Simulation summary

r2SCAN meta-GGA predicts that Ba4Ru2WO12 [R3m] has a 300 K effective density of valence-band states N_V of 2.2e+20 per cm³, an energy separation to the next valence band of the same spin of 0.15 eV and an absolute energy difference between the majority- and minority-spin VBMs of 0.47 eV.
HSE06 hybrid DFT gives NaTlOsCl6 [C2] a calculated direct gap E_g^dir of 1.59 eV.
r2SCAN meta-GGA predicts that Y3AuO [Cmcm] has a shear modulus μ of 43.1 GPa, a Young's modulus of elasticity of 111 GPa, a Poisson's ratio (μ) of 0.29, a mass per unit volume of 7.50 g cm⁻³, a modulus of hydrostatic compression of 90.2 GPa and a universal anisotropy of 0.15.
r2SCAN meta-GGA predicts that Ti5Se8 [C2/m] has a DOS at E_F of 0.40 per eV per atom.
r²SCAN+rVV10 gives Cs3KCl4 [Cmmm] a principal component of the electric field gradient at the potassium site of 0.43 ×10²¹ V/m², a η of the EFG at K of 0.35, a K quadrupolar coupling constant C_Q (absolute value) of 0.633 MHz and a highest ν_NQR(K) of 0.323 MHz.
r2SCAN meta-GGA gives LaIrIn3 [Pnma] a plasma energy of 3.00 eV, a v_F,rms of 4.75 ×10⁵ m/s, a ρλ of 27.9 ×10⁻¹⁶ Ω m², a minimum plasma frequency of 2.12 eV, a largest principal plasma frequency of 4.22 eV and a best-axis ρλ of 14.4 ×10⁻¹⁶ Ω m².
r²SCAN+rVV10 gives C10H15NO2S [P21] a C 2p electron count per atom (filled states) of 2.9, a barycentre of the filled part of the C 2p band referenced to the valence band edge E_v of -4.73 eV, a H 1s electron count per atom (filled states) of 0.6, a barycentre of the filled part of the H 1s band referenced to the valence band edge E_v of -5.18 eV, an O 2p electron count per atom (filled states) of 4.7 and a barycentre of the filled part of the O 2p band referenced to the valence band edge E_v of -4.09 eV.
r2SCAN meta-GGA gives La3Si5 [Cmcm] a closest Si–Si contact distance of 2.48 Å and a nearest-neighbour La–Si distance of 3.05 Å.
r2SCAN meta-GGA gives Zr3CoB7 [Cmcm] a reflectivity (450 nm) of 44 %, a reflectivity (550 nm) of 48 %, a reflectivity (633 nm) of 50 % and a reflectivity (650 nm) of 50 %.
r²SCAN+rVV10 predicts that K3Pu2HfSe6 [C2/m] has a formation enthalpy of -1.73 eV/atom.
r2SCAN meta-GGA predicts that NiGeTe [Pmn2_1] has a nearest-neighbour Ni–Ge distance of 2.40 Å and a nearest-neighbour Ni–Te distance of 2.52 Å.
r2SCAN meta-GGA gives NiCu4Zn3 [C2/m] a ρλ figure of merit along the worst transport axis of 10.3 ×10⁻¹⁶ Ω m².
r2SCAN meta-GGA gives NbMnCo2 [Fm-3m] a Nb 4d electron count per atom (filled states) of 4.5, an E_F-referenced center of mass of the occupied Nb 4d partial DOS of -2.79 eV, a Mn 3d electron count per atom (filled states) of 5.6, an E_F-referenced center of mass of the occupied Mn 3d partial DOS of -2.63 eV, a Co 3d electron count per atom (filled states) of 7.8 and an E_F-referenced center of mass of the occupied Co 3d partial DOS of -2.35 eV.
r2SCAN meta-GGA gives Y3CoGa3Ge2 [P-62m] a ρλ figure of merit along the worst transport axis of 35.1 ×10⁻¹⁶ Ω m².
r²SCAN+rVV10 gives Sr3ScHf2As6 [C2/m] a reflectivity (450 nm) of 30 %, a reflectivity (550 nm) of 40 %, a reflectivity (633 nm) of 39 % and a reflectivity (650 nm) of 39 %.
r²SCAN+rVV10 gives Pa2Br8F [Immm] a Pa 6d electron count per atom (filled states) of 1.8, an E_F-referenced center of mass of the occupied Pa 6d partial DOS of -3.92 eV, a Pa 5f electron count per atom (filled states) of 1.7, an E_F-referenced center of mass of the occupied Pa 5f partial DOS of -2.06 eV, a Br 4p electron count per atom (filled states) of 5.2 and an E_F-referenced center of mass of the occupied Br 4p partial DOS of -3.04 eV.